DFT results

We ran r2SCAN+rVV10 on Mg-Si codoped zincblende GaN with 8.33% and 8.33% of the cations replaced, respectively (zero external stress, random alloy modelled by one Ga40Mg4Si4N48 SQS) and found that its average Bader charge of Ga is 1.65 e, its average Bader charge of Si is 3.13 e, its average Bader charge of Mg is 1.69 e and its average Bader charge of N is -1.78 e.

When a single Al adatom on Al(111) with In in a quarter of its top layer is calculated with transition-state theory on r2SCAN+rVV10 (remark: not checked against measurements; the added element's arrangement is assumed), the rate constant k_hop(25 °C) per path, easiest direction is 22000 s⁻¹, the rate constant k_hop(100 °C) per path, easiest direction is 910000 s⁻¹, the rate constant k_hop(250 °C) per path, easiest direction is 6.3e+07 s⁻¹ and the rate constant k_hop(400 °C) per path, easiest direction is 6.6e+08 s⁻¹.

When a Zn atom (bonded to 4 O; 3.22 Å from the defect) at interstitial H (charge -1; as a hydroxyl; nearest metals Zn at 2.5 Å, Zn at 2.7 Å, Zn at 2.8 Å, Ga at 2.9 Å and Ga at 3.0 Å) in non-crystalline Ga-Zn oxide of metal composition Ga:Zn = 1:2 is calculated with HSE06 on r2SCAN geometries (remark: such values missed their lab check; a learned potential made the glass; it may ionize in a larger cell; metals trap two of the electrons, and in HSE06 such forms are almost never as stable as charge +1), the QCC C_Q for Zn-67 is 17.7 MHz.

When an isolated pair of neutral Ni and In atoms (lowest electronic state found, relative to the separate atoms) is calculated with scalar-relativistic ωB97M-V (remark: not checked against measurements), the pair potential V(r) at r = 1.3 Å is 39.57 eV, the pair potential V(r) at r = 1.4 Å is 24.95 eV, the pair potential V(r) at r = 1.5 Å is 15.45 eV, the pair potential V(r) at r = 1.6 Å is 9.350 eV, the pair potential V(r) at r = 1.8 Å is 2.915 eV and the pair potential V(r) at r = 2 Å is -0.031 eV.

We ran r2SCAN+rVV10 on the band of the Si-O stretch of OH bonded to Hf and Si (mixed with the motion of the slab's own bonds; one mode per cell) at the reacting site before the step Hf-O-H* + SiCl4 → Hf-O-SiCl3* + HCl (earlier: HfCl4 binds at O-H and loses Cl as HCl, then H2O replaces the grafted group's Cl with OH, releasing HCl (three times)) on α-cristobalite SiO2(101) with 4.9 single silanols per nm² (1.6 nm² cell) (remark: not checked against measurements) and found that its integrated IR absorption intensity per cell, polarised along the surface normal is 33 km/mol.

We ran PBE0-D3(BJ) on the gas-phase reaction MnCp(CO)2(PH3) → MnCp(CO)2 + PH3 (remark: this method missed its lab check; a ground state's spin is unsure) and found that its bond dissociation enthalpy (BDE) at 298 K is 145.0 kJ/mol and its reaction entropy ΔSr (298 K, 1 bar) is 176 J/(mol K).

When an In atom (bonded to 5 O; 3.75 Å from the defect) at an O vacancy holding one H (charge +1; as H on metal; the missing O was bonded to 2 In and 1 Ga; nearest metals Ga at 1.8 Å, In at 2.6 Å, In at 2.6 Å, Ga at 2.9 Å and In at 3.6 Å) in amorphous In-Ga oxide (In:Ga = 3:1) is calculated with HSE06 on r2SCAN geometries (remark: such values missed their lab check, which had only other elements; a learned potential made the glass; the sign means little, as η is near 1), the QCC C_Q for In-115 is 346 MHz.

We ran PBEsol ΔSCF on r2SCAN+rVV10 geometries on a C atom (bonded to 2 H, C and Ga; C-C 1.52 Å, C-Ga 2.10 Å; one of 2 alike) of intact adsorbed GaEt3 on clean NiAl(110) surface (adsorbate coverage of 1.08 per nm²) (remark: its lab check passed, but had no case like this; at best metastable, as a reacted form is lower) and found that its C 1s core-level binding energy relative to EF (calibrated against one experimental peak) is 283.46 eV.

We ran HISS on Rh on Si's site in diamond cubic Si in Fd-3m (net spin 1 μB at charge 0 and 0 μB at charge -1) (remark: from an extrapolated curve; such barriers missed their lab check, and real ones can be far lower) and found that its height of the crossing point above the initial-state minimum in the configuration coordinate diagram, electron capture at q = 0 is 0.03 eV.

We ran HSE06 on r2SCAN+rVV10 geometries on brookite TiO2 with 2 Nd for Ti and 1 O vacancy in 8 formula units (lowest arrangement found, stress-free, space group P-1) (remark: not checked against measurements; the brookite cell is probably only metastable; the brookite cell is partly reconstructed; the brookite cell's phonons weren't tested; 4f levels left out) and found that its computed band gap is 4.85 eV.

We ran r2SCAN+rVV10 on a Cl atom (in BCl2; bonded to B, and to Si of the surface) of reacted BCl3 (split into BCl2 (on N and Si) and Cl (on Si)) on bare β-Si3N4 (0001) surface (adsorbate coverage of 0.67 per nm²) (remark: the surface is metastable, as it has a lower form; other products may be lower) and found that its bonded Cl–B distance is 1.85 Å, its d(Cl–Si_surf) is 2.32 Å and its height above the topmost non-hydrogen atom of the adsorbate-free surface is 1.5 Å.

When the reaction Mg (adatom) + In (top layer) → Mg (top layer) + In (adatom) (an adatom's exchange into the top layer) on clean InAs (110) (lateral cell area of 1.57 nm²) is calculated with transition-state theory on r2SCAN+rVV10 (remark: not checked against measurements), the log₁₀ of the first-order rate constant for barrier crossing at 400 °C, in s⁻¹ is 5.4, the log₁₀ of the first-order rate constant for barrier crossing at 550 °C, in s⁻¹ is 6.7 and the log₁₀ of the first-order rate constant for barrier crossing at 700 °C, in s⁻¹ is 7.6.

We ran detailed balance with unit sticking on RPBE//rev-vdW-DF2 on [CH3][N]1[SiH]2[N]([CH3])[C]12[CH3] adsorbed on Co(0001) (remark: the same calculation in rev-vdW-DF2 missed its lab check on binding energies; some starts fell apart, so it may be short-lived) and found that its lg(k_des/s⁻¹) at T = 200 °C is -6.0, its lg(k_des/s⁻¹) at T = 300 °C is -2.0 and its lg(k_des/s⁻¹) at T = 400 °C is 0.9.

We ran transition-state theory on optB88-vdW//r2SCAN+rVV10 on (diisopropylamino)silane adsorbed on bare Cu(111) surface (0.88 nm² supercell, gas pressure 10 Pa) (remark: not checked against measurements) and found that its lg θeq for molecular adsorption at 250 °C, with no reactions considered is -7.6.

We ran r2SCAN on an extra Mo atom in amorphous SiOₓ with x = 1.5 (charge +1, mean over cells' lowest sites) (remark: the glass is a bond-switching model) and found that its total spin magnetic moment is 3 μB.

We ran DD-RSH-CAM on a Si dopant on a Zr site in ordered Hf0.5Zr0.5O2 in P-1 (chemically ordered alloy) and found that its lower limit of the stable charge states is -2 e.

We ran LAK on r2SCAN geometries on an O atom (bonded to 3 Ga; 3.22 Å from the defect) at an O vacancy holding two H (charge +2; as one H on metal and a hydroxyl; the missing O was bonded to 3 Ga; nearest metals Ga at 1.8 Å, Ga at 1.9 Å, Ga at 2.2 Å, Ga at 2.8 Å and Ga at 2.9 Å) in amorphous Ga2O3 (remark: such values missed their lab check; a learned potential made the glass) and found that its NQCC C_Q for ¹⁷O is 4.85 MHz.

When the reaction SiMe2(NMe2)2 → SiMe2(NMe2)* + NMe2* (SiMe2(NMe2)2 = bis(dimethylamino)dimethylsilane) on disordered RuO2/Ru(0001) with 3.8 OH nm⁻², a stand-in for ruthenium's native oxide (slab cell with a surface area of 1.57 nm²) is calculated with RPBE//r2SCAN+rVV10 (remark: not checked against measurements; its electronic state is in doubt; one patch of a glass that a learned potential made), the reaction energy from the separated reactants to the adsorbed products, with the surface annealed is 0.14 eV.

We ran r2SCAN+rVV10//rev-vdW-DF2 on CH2CO* → CHCO* + H* on Ru(10-11) (remark: the same calculation in rev-vdW-DF2 missed its lab check) and found that its forward barrier Ea,fwd, referenced to the adsorbed reactant is 0.53 eV and its TS energy vs. gas-phase reactant is -2.35 eV.

When the gas-phase dissociative electron attachment e⁻ + HfH(vinyl)3 → HfH(vinyl)2 + C2H3⁻ is calculated with B2GP-PLYP-D3(BJ)//ωB97X-D3(BJ) (remark: not checked against measurements), the thermodynamic energy threshold E_thr at 0 K is 3.24 eV.

We ran PBE0-D3(BJ) on gaseous BBr3(NH3) and found that its distance from the central B to the ligand Br atom is 1.992 Å, its distance from the central B to the ligand N atom is 1.600 Å, its IAO atomic charge at the B centre is 0.01 e and its Q_Bader of the central B is 1.67 e.

We ran HSE06 on the Al–O complex (Al_Ga–O_i) in InGaZnO4 in P2/m (ordered cation sublattice, most stable configuration taken separately for each charge state) (remark: not checked against measurements) and found that its charge-state +2 relaxation volume, Fermi level pinned to the valence band edge is 13.2 Å3, its relaxation volume at charge +2, Fermi level at the bottom of the conduction band is 20.6 Å3, its formation energy shift per percent of tensile biaxial (001) strain, q = +2, at EF = EV is 52 meV/% and its linear coefficient of E_f(ε) for uniaxial stress in the [100] direction, ε > 0 in tension, charge state +2, εF at the VBM is -78 meV/%.

When the aqueous cleavage of the Ge-S bond of Ge(OH)3-SGeH3 (a cluster model of sulfur-passivated germanium) by HCl (3 additional explicit water molecules, 1 M preassociated etchant, associative pathway) is calculated with ωB97M-V/SMD//B3LYP-D4 (remark: this method missed its lab check), the Gibbs free energy of the reactant complex relative to the separated reactants at 25 °C is 12.0 kJ/mol, the ΔG at 25 °C from the separated reactants to the first transition state (Ge–Cl bond formation with hydrogen transfer) is 74.5 kJ/mol, the ΔG of the adduct intermediate with respect to the separate reactants at 25 °C is 70.7 kJ/mol and the G_rel of the product complex (25 °C, reference: infinitely separated reactants) is 28.3 kJ/mol.

When the ligand transfer F* + HCOOH → HCOO* + HF, which hands HCOO to a top Zn atom (originally bonded to 4 F and 1 O) on fluorinated wurtzite ZnO (10-10) surface with an F coverage of 11.9 nm⁻² (A = 1.34 nm² per surface cell) is calculated with r2SCAN+rVV10 (remark: the surface is metastable, as it has a lower form), the O-Zn distance of the newly formed bond in the product is 1.98 Å.

We ran ωB97M-V//ωB97X-D3(BJ) on gaseous GaMe(NMe2) (name: (dimethylamido)(methyl)gallium) and found that its Ga(4p) character of the attached electron's orbital at the anion's equilibrium geometry is 35 %, its Ga(4s) character of the attached electron's orbital at the anion's equilibrium geometry is 33 %, its C(2p) character of the attached electron's orbital at the anion's equilibrium geometry is 16 %, its added-electron orbital character not attributable to occupied free-atom shells (geometry-optimized anion) is 5 % and its r_rms of the extra electron's orbital in the relaxed anion is 2.1 Å.

When the gas-phase reaction Ge(hfac)2 + H2O → Ge(OH)(hfac) + Hhfac (hfac: hexafluoroacetylacetonato) is calculated with PBE0-D3(BJ) (remark: not checked against measurements), the reaction enthalpy ΔHr at T = 298 K is 19.2 kJ/mol and the reaction entropy ΔSr (298 K, 1 bar) is 47 J/(mol K).

We ran one-shot HSE06 on r2SCAN+rVV10 orbitals and geometries on a substrate-free ZrO2 film with a thickness of 8 cation layers, cut parallel to the (011) plane of the polar Pca21 crystal (bulk P along [001], H2O surface density of 1 per 38 Å² on each of the two faces) (remark: not checked against measurements; it may have no barrier to the lower form; sensitive to the arrangement of H; only metastable; the k-mesh can miss a band edge) and found that its IE (positive polar face) is 6.17 eV, its ionization potential of the negatively polarized surface is 8.09 eV, its electron affinity of the positive polar surface is 1.70 eV, its Eea (negatively polarised face) is 3.63 eV and its computed band gap (counting any surface states) is 4.46 eV.

We ran ωB97X-D3(BJ) on gaseous BOCl⁻ (doublet, anion of: chlorooxoboron) and found that its R_B–O is 1.246 Å, its R_B–Cl is 1.962 Å and its chlorine–boron–oxygen angle is 128 degrees.

When the reaction Si-N + HF → Si-F + H-N of one molecule with one Si-N bond in a-Hf2Si2O5N2 (one bond picked for low TS energy, r = 1.69 Å, attacked Si coordination: 3 O + 1 N, leaving N coordination: 1 Si + 3 Hf (95°, 97°, 138° to the bond)) is calculated with r2SCAN+rVV10 (remark: this method missed its lab check on reaction energies; a learned potential made the glass; other bonds change too; the search is unsure in glasses with a metal; the molecule falls apart with no barrier; the attacked bond doesn't fully break), the Gibbs free energy of reaction at 25 °C with each gas at 1 bar is -0.60 eV, the Gibbs free energy of reaction at 400 °C with each gas at 1 bar is -0.02 eV and the Gibbs free energy of reaction at 900 °C with each gas at 1 bar is 0.71 eV.

We ran DD-PBE0 on N_O in amorphous In-Zn oxide (In:Zn = 1:2) (O site originally coordinated by two Zn (1.95, 1.98 Å) and two In (2.17, 2.28 Å), Fermi level at the CBM, relative to ½N2 and ½O2) (remark: a learned potential made the glass; not checked against measurements, and a related check on crystals missed; one site in one model) and found that its E^f (q = +1) is 5.68 eV and its E^f (q = -1) is 4.35 eV.

We ran PBE0-D3(BJ)/SMD//B3LYP-D4 on the neutral hydrolysis of the Ge–H bond of SiGe in aqueous media (cluster model: Ge(SiH3)F2–H) (neat H₂O, associative path, 3 added explicit H₂O) (remark: this method missed its lab check) and found that its Gibbs free energy of the reactant complex relative to the separated reactants at 25 °C is 21.0 kJ/mol, its ΔG at 25 °C from the separated reactants to the first transition state (Ge–O bond formation with hydrogen transfer) is 60.1 kJ/mol, its ΔG of the adduct intermediate with respect to the separate reactants at 25 °C is 29.1 kJ/mol, its relative Gibbs energy of TS2 (Ge-H cleavage and H transfer, 25 °C, separated reactants = 0) is 106.7 kJ/mol and its G_rel of the product complex (25 °C, reference: infinitely separated reactants) is 8.5 kJ/mol.

We ran optB88-vdW//rev-vdW-DF2 on the decomposition CH3CCH* → CH3CC* + H* over Al-terminated γ-TiAl(110) (remark: not checked against measurements) and found that its surface reaction energy ΔE, each adsorbate in its own cell is -0.33 eV.